Simulation summary

* Rb2LiInF6 (Fm-3m): PET-OMAD-S (machine-learned potential) (remark: without LO-TO splitting) top zone-centre optical mode 481 cm-1
* Mg6S2Te3Se (Cm): PET-MAD-S 1.6 (machine-learned potential) (remark: without LO-TO splitting) top zone-centre optical mode 362 cm-1
* Zr2Al (#140), fixed Zr2Si cell: HSE (remark: without LO-TO splitting) top zone-centre optical mode 403 cm-1
* CaPd2Sn (#166): r²SCAN (remark: without LO-TO splitting) top zone-centre optical mode 215 cm-1